Simulation summary

PBEsol ΔSCF on HSE06 geometries run on unstrained Si0.75Ge0.25(001) with an overlayer of SiO2, O atom (bonded to 2 Si at 1.61 Å with an angle of 164°; 5.8 Å into the amorphous SiO2 from the interface) in a stack (remark: atoms' shifts narrowly missed their lab check; one small model of the interface; the alloy is an ordered stand-in) finished: O 1s core-electron binding energy shift (ΔCEBE), with the a-SiO2 interior average set to zero = -0.07 eV, initial-state O 1s core-level shift with respect to the average line position inside the a-SiO2 = -0.02 eV, final-state term of ΔEB(O 1s) relative to the mean line inside the a-SiO2 = -0.05 eV
r2SCAN on r2SCAN+rVV10 geometries run on pristine am-InGaZnO4 surface, reacted HCOOH (split into CHO2 (on In and Zn) and H (on O)), adsorbate coverage of 0.86 per nm² (remark: one small patch, and a learned potential made the glass; other products may be lower) finished: vacuum level (VL) shift due to the adsorbate, referenced to the adsorbate-free surface = -0.67 eV
HSE06 run on hexagonal wurtzite AlN containing indium on 8.33% of cation sites, arranged as whole columns along [0001], Al44In4N48 supercell, zero stress finished: open-circuit longitudinal sound velocity along the c axis = 10.33 km/s
rev-vdW-DF2 run on reaction Ru(dmbd)* → Ru(CH3C(CH)C(CH2)CH3)* + H* on Ru(0001), dmbd: 2,3-dimethylbutadiene finished: C-H bond length in the transition state (breaking bond) = 1.65 Å, ν_imag of the transition state (magnitude, slab frozen) = 858 cm^-1, net Bader charge of the adsorbate at the transition state = -0.31 e, ΔZPE‡ (forward) = -0.22 eV
r2SCAN+rVV10 with HSE06 band edges run on rhombohedral GeTe, Be substitutional on Ge (remark: this method missed its lab check) finished: only stable charge state = 0.00 e
HSE06-D3(BJ) on r2SCAN+rVV10 geometries run on one P atom on free-standing monolayer h-BN with a divacancy, where it lands (remark: bonds of the sheet break open) finished: net spin magnetisation = 1 μ_B, calculated E_LUMO − E_HOMO at Γ (70 sheet atoms per periodic cell) = 1.93 eV
LDA run on cation-codoped polar orthorhombic ZrO2 containing Gd (3.12% of cation sites) and Nb (3.12% of cation sites), 0 GPa, one Zr30GdNbO64 quasirandom supercell, spatially uniform +P to −P switching, cross-plane oxygen motion through Pbcm (remark: the same calculation in r2SCAN+rVV10 missed its lab check; real films switch at far lower fields) finished: ideal coercive field from the steepest point of the switching energy profile, forward = 14.4 MV/cm, intrinsic coercive field from max. dE/dP along the path, backward switching = 14.8 MV/cm
PBEsol + a Boltzmann size-effect model run on Rh3Nb (P63/mmc), orientation-averaged, single crystal, diffuse surface scattering (p = 0) (remark: not checked against measurements; its bulk resistivity comes from a calculation that missed its lab check) finished: electrical resistivity as a 5 nm thin film at 295 K = 19.5 μΩ-cm, electrical resistivity as a 10 nm thin film at 295 K = 14.8 μΩ-cm, electrical resistivity as a 20 nm thin film at 295 K = 12.3 μΩ-cm, electrical resistivity as a 50 nm thin film at 295 K = 10.8 μΩ-cm
harmonic transition-state theory on optB88-vdW//rev-vdW-DF2 run on surface dissociation step CH2CHCC* + * → CHCHCC* + H* on Al/Co-terminated CoAl(110) (remark: the same calculation in rev-vdW-DF2 missed its lab check on barriers) finished: 200 °C forward rate constant, log10(k/s⁻¹) = 11.7, 300 °C forward rate constant, log10(k/s⁻¹) = 12.0, 400 °C forward rate constant, log10(k/s⁻¹) = 12.2, log10(k_rev/s⁻¹) at 300 °C, per site at unit coverages = 7.3
ωB97M-V//ωB97X-D3(BJ) run on gas-phase reaction CoF(OH)⁻ → Co(OH) + F⁻ (remark: not checked against measurements; spin-contaminated) finished: 0 K dissociation energy = 3.60 eV
r2SCAN+rVV10 run on amorphous SiO2 surface bearing 4.1 OH groups per nm², trimethylaluminium adsorbed, lateral cell area: 1.45 nm² (remark: one patch of a glass that a learned potential made; the slab has a lower form) finished: adsorption-induced change in cell dipole moment, positive with the positive end outward = -0.41 e Å, ZPE correction to the adsorption energy = 0.07 eV, molar entropy of adsorption (harmonic) at 250 °C and 1 bar = -191 J/(mol K)
transition-state theory on ωB97M-V//r2SCAN+rVV10 run on Si(100)-2×1:H, with a single H on every dimer atom, reaction butanal → C4H8O(H)* (in which the surface's Si-H bond parts, with what it took from the surface in brackets), A = 1.18 nm², P = 10 Pa (remark: r2SCAN+rVV10 missed its lab check on sticking probabilities; with estimated vibrations) finished: log10 of the net rate per site in s⁻¹ at 150 °C, ignoring competing reactions = -12.6, log10 of the net rate per site in s⁻¹ at 250 °C, ignoring competing reactions = -10.3, log10 of the net rate per site in s⁻¹ at 350 °C, ignoring competing reactions = -8.8, log10 of the net rate per site in s⁻¹ at 450 °C, ignoring competing reactions = -7.6